Within GFN1-xTB (tight binding), SnPbGe7Si in #8 is found to have a V/N of 26 Å^3/atom.